Computed values

trigonal Al3P2As [P3m1], -3.6% [0001] uniaxial strain, lateral dimensions fixed
functional: PBE
lowest zone-center optical phonon frequency (negative if imaginary): 74.01 1/cm
mean high-frequency relative permittivity: 8.478
static refractive index n(0) averaged over directions: 2.912
refractive index difference ne − no: -0.038

hexagonal ordered Si0.5Ge0.5C [P-6m2], -2.25% (10-10) biaxial strain, out-of-plane dimension fixed
functional: rev-vdW-DF2
lowest zone-center optical phonon frequency (negative if imaginary): 44.92 1/cm